Task: estimate the HSE06 on r2SCAN geometries result for an In atom (bonded to 5 O; 2.60 Å from the defect) at interstitial H (charge +1; as a hydroxyl; nearest metals Ga at 2.4 Å, In at 2.6 Å, Zn at 2.7 Å, Zn at 2.7 Å and Ga at 2.9 Å) in amorphous InGaZnO4 generated with a cooling rate of 3 K/ps (remark: such values missed their lab check, which had only other elements; a learned potential made the glass).
Answer: quadrupole coupling constant C_Q of ¹¹⁵In -298 MHz

Task: estimate the LAK on r2SCAN geometries result for an In atom (bonded to 5 O; 2.83 Å from the defect) at interstitial H (charge -1; as H on metal; nearest metals Zn at 1.7 Å, Zn at 1.8 Å, In at 2.8 Å, Zn at 2.9 Å and Zn at 3.1 Å) in In-Zn-O in the amorphous phase (In:Zn at. ratio 1:1) (remark: such values missed their lab check, which had only other elements; a learned potential made the glass; usually not the lowest form at this charge; the sign means little, as η is near 1).
Answer: quadrupole coupling constant C_Q of ¹¹⁵In -169 MHz

Q: What does LAK on r2SCAN geometries give for an In atom (bonded to 6 O; 3.76 Å from the defect) at an O vacancy (charge +2; the missing O was bonded to 1 In and 2 Ga; nearest metals Ga at 2.3 Å, In at 2.5 Å, Ga at 2.6 Å, In at 3.1 Å and In at 3.6 Å) in amorphous In-Ga-Zn oxide (In:Ga:Zn = 2:1:1) (remark: such values missed their lab check, which had only other elements; a learned potential made the glass)?
A: The quadrupole coupling constant C_Q of ¹¹⁵In is 278 MHz.

Task: estimate the DFT-r2SCAN result for an In atom (bonded to 5 O; to 6 O without the defect; 2.43 Å from the defect) at an O vacancy (charge +2; the missing O was bonded to 1 In and 2 Ga; nearest metals Ga at 2.3 Å, Ga at 2.4 Å, In at 2.4 Å, Ga at 3.1 Å and Ga at 3.1 Å) in In-Ga-O in the amorphous phase (In:Ga at. ratio 2:1) (remark: such values missed their lab check, which had only other elements; a learned potential made the glass; the structure isn't a minimum in HSE06; includes a lasting rearrangement of the glass).
Answer: quadrupole coupling constant C_Q of ¹¹⁵In 219 MHz and η (EFG) 0.39

Q: What does DFT-r2SCAN give for an In atom (bonded to 6 O at 2.06 to 2.51 Å) in amorphous In2O3 (non-defective cell, melt-quench realization 3) (remark: such values missed their lab check, which had only other elements; a learned potential made the glass)?
A: The quadrupole coupling constant C_Q of ¹¹⁵In is 259 MHz and the η (EFG) is 0.59.

Task: estimate the DFT-r2SCAN result for an In atom (bonded to 5 O; 3.95 Å from the defect) at interstitial H (charge +1; as a hydroxyl; nearest metals Zn at 2.4 Å, Zn at 2.4 Å, In at 2.5 Å, Zn at 2.8 Å and In at 2.9 Å) in amorphous 5:1:6 indium-gallium-zinc oxide (remark: such values missed their lab check, which had only other elements; a learned potential made the glass).
Answer: quadrupole coupling constant C_Q of ¹¹⁵In 194 MHz and η (EFG) 0.86

Task: estimate the LAK on r2SCAN geometries result for an In atom (bonded to 5 O and 1 H; to 5 O without the defect; 1.96 Å from the defect) at interstitial H (charge -1; as H on metal; nearest metals Zn at 1.6 Å, In at 2.0 Å, Zn at 2.3 Å, Zn at 2.8 Å and In at 3.3 Å) in amorphous In-Zn oxide (In:Zn = 1:2) (remark: such values missed their lab check, which had only other elements; a learned potential made the glass; usually not the lowest form at this charge).
Answer: quadrupole coupling constant C_Q of ¹¹⁵In 154 MHz

Q: What does HSE06 on r2SCAN geometries give for an In atom (with a share of the trapped electrons; neighbours O at 2.14, 2.17, 2.19 and 2.36 Å; nearest metal Zn at 2.94 Å; 1.86 Å from the defect) at an O vacancy (charge 0; the missing O was bonded to 1 In and 3 Zn; nearest metals Zn at 1.6 Å, Zn at 1.8 Å, In at 1.9 Å, Zn at 3.1 Å and Zn at 3.2 Å) in In-Zn-O in the amorphous phase (In:Zn at. ratio 1:3) (remark: such values missed their lab check, which had only other elements; a learned potential made the glass; it may ionize in a larger cell)?
A: The quadrupole coupling constant C_Q of ¹¹⁵In is -222 MHz and the η (EFG) is 0.20.

Q: What does HSE06 on r2SCAN geometries give for an In atom (bonded to 6 O at 2.08 to 2.24 Å) in In-Ga-O in the amorphous phase (In:Ga at. ratio 3:1) (non-defective cell, melt-quench realization 3) (remark: such values missed their lab check, which had only other elements; a learned potential made the glass)?
A: The quadrupole coupling constant C_Q of ¹¹⁵In is -194 MHz.

Task: estimate the DFT-r2SCAN result for an In atom (bonded to 6 O; 2.59 Å from the defect) at interstitial H (charge -1; as a hydroxyl; nearest metals In at 2.6 Å, In at 2.6 Å, In at 2.7 Å, Ga at 2.8 Å and In at 2.8 Å) in amorphous 2:2:1 indium-gallium-zinc oxide (remark: such values missed their lab check, which had only other elements; a learned potential made the glass; it may ionize in a larger cell; metals trap two of the electrons, and in HSE06 such forms are almost never as stable as charge +1).
Answer: quadrupole coupling constant C_Q of ¹¹⁵In -104 MHz and η (EFG) 0.15

Task: estimate the LAK on r2SCAN geometries result for an In atom (neighbours O at 2.06, 2.13, 2.15, 2.17 and 2.20 Å; nearest metal In at 3.19 Å; 2.5 Å from the defect) at interstitial H (charge +1; as a hydroxyl; nearest metals In at 2.5 Å, In at 2.7 Å, Zn at 2.8 Å, In at 2.9 Å and In at 3.0 Å) in amorphous 5:1:3 indium-gallium-zinc oxide (remark: such values missed their lab check, which had only other elements; a learned potential made the glass).
Answer: quadrupole coupling constant C_Q of ¹¹⁵In 186 MHz and η (EFG) 0.80

Task: estimate the r2SCAN with semicore states result for an In atom (bonded to 6 O at 2.18 to 2.30 Å) in amorphous In-Ga-Zn oxide (In:Ga:Zn = 10:1:1) (defect-free, quenched sample 4) (remark: such values missed their lab check, which had only other elements; a learned potential made the glass).
Answer: quadrupole coupling constant C_Q of ¹¹⁵In 213 MHz

Q: What does LAK on r2SCAN geometries give for an In atom (neighbours O at 2.10, 2.21, 2.25 and 2.32 Å; H at 1.75 Å; nearest metal Ga at 3.06 Å; 1.75 Å from the defect) at interstitial H (charge -1; as H on metal; nearest metals In at 1.7 Å, In at 2.1 Å, Zn at 2.9 Å, Ga at 3.0 Å and In at 3.1 Å) in amorphous 4:2:3 indium-gallium-zinc oxide (remark: such values missed their lab check, which had only other elements; a learned potential made the glass; usually not the lowest form at this charge)?
A: The quadrupole coupling constant C_Q of ¹¹⁵In is -430 MHz and the η (EFG) is 0.34.

Q: What does DFT-r2SCAN give for an In atom (bonded to 5 O; to 6 O without the defect; 2.62 Å from the defect) at an O vacancy holding one H (charge +1; as H on metal; the missing O was bonded to 4 In and 1 Zn; nearest metals Zn at 1.9 Å, In at 2.4 Å, In at 2.6 Å, In at 2.8 Å and In at 2.8 Å) in In-Zn-O in the amorphous phase (In:Zn at. ratio 5:1) (remark: such values missed their lab check, which had only other elements; a learned potential made the glass)?
A: The quadrupole coupling constant C_Q of ¹¹⁵In is -189 MHz and the η (EFG) is 0.21.

Q: What does LAK on r2SCAN geometries give for an In atom (bonded to 6 O; to 5 O without the defect; 2.65 Å from the defect) at interstitial H (charge -1; as a hydroxyl; nearest metals Zn at 2.6 Å, In at 2.7 Å, In at 2.8 Å, Zn at 2.9 Å and In at 3.1 Å) in amorphous In-Zn oxide (In:Zn = 2:1) (remark: such values missed their lab check, which had only other elements; a learned potential made the glass; it may ionize in a larger cell; metals trap two of the electrons, and in HSE06 such forms are almost never as stable as charge +1)?
A: The quadrupole coupling constant C_Q of ¹¹⁵In is -317 MHz.

Task: estimate the HSE06 on r2SCAN geometries result for an In atom (with a share of the trapped electrons; neighbours O at 2.09, 2.13, 2.31 and 2.32 Å; nearest metal Zn at 2.60 Å; 4.65 Å from the defect) at interstitial H (charge -1; as a hydroxyl; nearest metals Zn at 2.4 Å, Zn at 2.5 Å, Zn at 2.6 Å, Ga at 2.6 Å and Zn at 3.0 Å) in amorphous In-Ga-Zn oxide (In:Ga:Zn = 1:3:6) (remark: such values missed their lab check, which had only other elements; a learned potential made the glass; metals trap two of the electrons, and in HSE06 such forms are almost never as stable as charge +1; includes a lasting rearrangement of the glass).
Answer: quadrupole coupling constant C_Q of ¹¹⁵In -419 MHz and η (EFG) 0.04

Q: What does DFT-r2SCAN give for an In atom (neighbours O at 2.14, 2.15, 2.22 and 2.27 Å; H at 1.77 Å; nearest metal Ga at 2.98 Å; 1.77 Å from the defect) at an O vacancy holding one H (charge +1; as H on metal; the missing O was bonded to 2 In and 1 Zn; nearest metals In at 1.9 Å, Zn at 2.3 Å, In at 2.6 Å, Ga at 2.9 Å and Ga at 3.3 Å) in amorphous 3:2:1 indium-gallium-zinc oxide (remark: such values missed their lab check, which had only other elements; a learned potential made the glass; includes a lasting rearrangement of the glass)?
A: The quadrupole coupling constant C_Q of ¹¹⁵In is -282 MHz and the η (EFG) is 0.27.

Task: estimate the HSE06 on r2SCAN geometries result for an In atom (bonded to 6 O; 2.46 Å from the defect) at interstitial H (charge -1; as a hydroxyl; nearest metals Ga at 2.3 Å, In at 2.5 Å, Ga at 2.6 Å, In at 2.8 Å and Ga at 2.9 Å) in amorphous In-Ga-Zn oxide (In:Ga:Zn = 1:2:1) (remark: such values missed their lab check, which had only other elements; a learned potential made the glass; it may ionize in a larger cell; metals trap two of the electrons, and in HSE06 such forms are almost never as stable as charge +1; includes a lasting rearrangement of the glass).
Answer: quadrupole coupling constant C_Q of ¹¹⁵In 226 MHz

Task: estimate the HSE06 on r2SCAN geometries result for an In atom (bonded to 5 O and 1 H; to 6 O without the defect; 2.18 Å from the defect) at an O vacancy holding two H (charge 0; as two H on metals; the missing O was bonded to 3 In and 1 Ga; nearest metals In at 2.2 Å, In at 2.2 Å, In at 2.2 Å, Ga at 2.3 Å and In at 3.1 Å) in amorphous 4:1:1 indium-gallium-zinc oxide (remark: such values missed their lab check, which had only other elements; a learned potential made the glass).
Answer: quadrupole coupling constant C_Q of ¹¹⁵In 138 MHz

Task: estimate the LAK on r2SCAN geometries result for an In atom (neighbours O at 2.10, 2.11, 2.20 and 2.21 Å; H at 1.82 Å; nearest metal In at 3.24 Å; 1.82 Å from the defect) at an O vacancy holding one H (charge +1; as H on metal; the missing O was bonded to 1 In and 3 Zn; nearest metals Zn at 2.0 Å, Zn at 2.1 Å, Zn at 2.4 Å, In at 2.5 Å and In at 3.0 Å) in amorphous 3:1:1 indium-gallium-zinc oxide (remark: such values missed their lab check, which had only other elements; a learned potential made the glass).
Answer: quadrupole coupling constant C_Q of ¹¹⁵In -116 MHz and η (EFG) 0.71

Q: What does LAK on r2SCAN geometries give for an In atom (bonded to 5 O and 1 H; to 6 O without the defect; 2.24 Å from the defect) at an O vacancy holding one H (charge +1; as H on metal; the missing O was bonded to 2 In and 2 Zn; nearest metals Zn at 1.8 Å, Zn at 1.9 Å, In at 2.2 Å, In at 2.6 Å and Ga at 3.4 Å) in amorphous 2:1:2 indium-gallium-zinc oxide (remark: such values missed their lab check, which had only other elements; a learned potential made the glass)?
A: The quadrupole coupling constant C_Q of ¹¹⁵In is -200 MHz.

Task: estimate the DFT-r2SCAN result for an In atom (bonded to 5 O at 2.06 to 2.30 Å) in amorphous In-Ga-Zn oxide (In:Ga:Zn = 1:1:2) (defect-free, quenched sample 6) (remark: such values missed their lab check, which had only other elements; a learned potential made the glass).
Answer: quadrupole coupling constant C_Q of ¹¹⁵In -138 MHz and η (EFG) 0.12

Q: What does DFT-r2SCAN give for an In atom (bonded to 6 O at 2.02 to 2.47 Å) in amorphous In-Ga oxide (In:Ga = 1:1) (defect-free, quenched sample 1) (remark: such values missed their lab check, which had only other elements; a learned potential made the glass)?
A: The quadrupole coupling constant C_Q of ¹¹⁵In is -282 MHz and the η (EFG) is 0.21.